When extra O atom at an interstitial site near the amorphous HfO<sub>2</sub>/amorphous In<sub>3</sub>GaZn<sub>2</sub>O<sub>8</sub> interface (2.8 Å into the amorphous HfO2 from interface 1, bonded to 3 Hf + 1 O at charge +2, bonded to 3 Hf at charge -2) is calculated with HISS (remark: one site in one model; shallow levels aren't counted; includes a wider rearrangement of the stack; the defect moves or rebonds away from this site), the lowest-formation-energy charge state with the Fermi level at the valence band edge of amorphous In<sub>3</sub>GaZn<sub>2</sub>O<sub>8</sub> is 2 e and the thermodynamically stable charge state for E<sub>F</sub> at the a-In<sub>3</sub>GaZn<sub>2</sub>O<sub>8</sub> CBM is -2 e.